Within r2SCAN meta-GGA, tetragonal AgCuCdSiS4 in No. 82 (remark: signs depend on the cell's orientation) is found to have a d14 coefficient of 10.6 pC/N, a d15 coefficient of -1.6 pC/N, a d31 coefficient of -0.2 pC/N and a d36 coefficient of 7.4 pC/N.

Within r2SCAN meta-GGA, monoclinic ordered Sc0.25Al0.75N in No. 8 (remark: signs depend on the cell's orientation) is found to have a d31 coefficient of -4.6 pC/N, a d32 coefficient of 2.1 pC/N, a d33 coefficient of 1.1 pC/N and a d35 coefficient of -5.7 pC/N.